Q: What does HSE06 give for interstitial Pt in GeSi3 (P-4m2) (an ordered alloy)?
A: The r_min(Pt–Si), charge state q = 0 is 2.35 angstrom.